Computed values

r2SCAN+SOC gives VO (I-4m2) a net magnetic moment μ of 0.00 μB/atom.